Calculated properties

crystal & case & functional & remark & result \\
\hline
pair of neutral Rb and Tl atoms in vacuum & lowest-energy state found, classical scattering from the repulsive branch, Tl incident on Rb at rest, as a function of laboratory energy & scalar-relativistic r²SCAN & not checked against measurements & elastic stopping cross section at 339 eV 786 eV Å²; elastic stopping cross section at 1017 eV 1480 eV Å²; elastic stopping cross section at 3391 eV 2810 eV Å²; elastic stopping cross section at 10174 eV 4610 eV Å² \\
the Al adatom on Al-terminated L12 Al3Lu(110) & ideal cut, lowest-energy termination & PBEsol + transition-state theory with r²SCAN vibrations & the same calculation in r2SCAN missed its lab check on pure metals' adatoms; this ideal face wouldn't be stable in equilibrium & log10 of the single-defect diffusivity in the [001] direction in cm² s⁻¹ at 300 °C -9.7 \\
low-density a-InGaZnO$_{4}$ model with ρ = 5.24 g·cm⁻³ & Ga atom (bonded to 4 O; 3.97 Å from the defect) at an O vacancy (charge 0; the missing O was bonded to 1 Ga and 3 Zn; nearest metals Ga at 1.6 Å, Zn at 1.7 Å, Zn at 2.5 Å, Zn at 2.6 Å and Zn at 3.7 Å) & r2SCAN & not checked against measurements; a learned potential made the glass; with the core hole its sign may differ & initial-state chemical shift of the Ga 1s binding energy from its mean in the defect-free film -0.03 eV; Ga 1s binding energy shift in the initial-state approximation, relative to the same atom without the defect 0.02 eV \\
amorphous HfO$_{2}$ sandwiched between TaN(001) electrodes with 4.8 additional O atoms/nm² & O atom (bonded to 3 Hf at 2.09 to 2.15 Å; 1.9 Å from the defect's centre; 4.3 Å into the amorphous HfO2 from the electrode's outer plane) at an O vacancy (3.8 Å into the amorphous HfO2 from the electrode's outer plane) in a stack & LAK ΔSCF on r²SCAN geometries & atoms' shifts narrowly missed their lab check; one small model of the interface; the stack has a lower, rebuilt form; the shift's zero is unsure by a few tenths of an eV & ΔBE(O 1s) vs. the defect-free a-HfO$_{2}$ average at 3–5.5 Å from the metal 0.76 eV \\